Compound, Space group, System, Theory, Remark, Result
CoNi3Si4, Pm, +1.5% biaxial strain in the (010) plane, PBE, -, volume 12.1 Å³ per atom
Pt5B, I4/mmm, -, PET-OMat-S (machine-learned potential), -, volume 14.6 Å³ per atom
TaW, Cmmm, -4.5% uniaxial strain along [010], EAM (force field), -, volume 16.5 Å³ per atom
B3 aluminium phosphide, -, +0.8% biaxial strain in the (110) plane, GFN1-xTB (tight binding), -, "energy relative to the unstrained cell 1.155 meV/atom; mean in-plane stress, positive in tension 1.050 GPa"
LaMnCo, Imma, -, LDA (VWN), -, density of states within about 0.2 eV of the Fermi level 0.914 states/eV per atom; spin polarisation near the Fermi level -8.29 %; largest spin moment on one atom 2.649 μB
ordered Zr0.5Ti0.5GeSi, C2, +1% biaxial strain in the (001) plane, r²SCAN, -, calculated band gap 0.00 eV
zirconium orthosilicate, P-3m1, -, HSE06@PBE, -, calculated smallest direct gap 5.540 eV
Ti6AlSiC4, P-6m2, "+3% biaxial strain in the (0001) plane, other dimensions held", r2SCAN+D3(BJ)-ATM, -, calculated band gap 0.00 eV
Fe4PtNi2, R-3m, on the lattice of Fe4CoNi2, WC, -, density of states within about 0.2 eV of the Fermi level 1.118 states/eV per atom; spin polarisation near the Fermi level -62.27 %; largest spin moment on one atom 2.689 μB
cubic tantalum monocarbide, -, +1.5% uniaxial strain along [001], PBEsol, -, calculated band gap 0.00 eV
LaScO3, P3m1, -, PBEsol, -, elastic constant C44 72.85 GPa
potassium tantalum oxide, Pm-3m, -, PBE, doubtful, hole mass (harmonic mean over directions) 1.517 m_e